When the short-circuited Re/wz-Ga₀.₆₇Sc₀.₃₃N/Re heterostructure with all layers (0001)-oriented (8 cation planes thick, ordered alloy with zigzag chains of the rarer cation, hcp Re strained to fit the film, single domain, planes counted from the interface that the polarization points away from) is calculated with r2SCAN+rVV10 (remark: not checked against measurements; an interface reacted), the local density of states at the Fermi energy in cation plane 7 is 0.019 per eV per cation and the local density of states at the Fermi energy in cation plane 8 is 0.056 per eV per cation.
We ran r2SCAN+rVV10 on a shorted capacitor of wurtzite Zn0.67Mg0.33O (0001) between Al-ended RuAl(001) electrodes (8 cation planes thick, ordered alloy with zigzag chains of the rarer cation, CsCl-type RuAl strained to fit the film, abrupt single-domain model, planes counted from the interface that the polarization points away from) (remark: not checked against measurements; the electrode is strained by up to 5.9%) and found that its local density of states at the Fermi energy in cation plane 7 is 0.015 per eV per cation and its local density of states at the Fermi energy in cation plane 8 is 0.068 per eV per cation.